Simulation summary

At the hybrid DFT (HSE06) level, alpha-Zn2SiO4 shows a theoretical minimum vertical gap between the valence and conduction bands of 4.87 eV. When it is measured, the band gap is 5.4 eV (willemite).

According to DFT (r2SCAN), Ba12SrO6(O2)7 (I4/mmm) has a V/N of 18 Å³ per atom.

At the DFT (r2SCAN) level, the (101) surface plane of Ir2NdSi2 (P4/nmm) shows an E_vac − EF of 3.4 eV.

At the r²SCAN+rVV10 level, the (101) surface plane of BiAu3Pt2Pd4 (I4/mmm) shows an E_surf of 1.7 J m-2.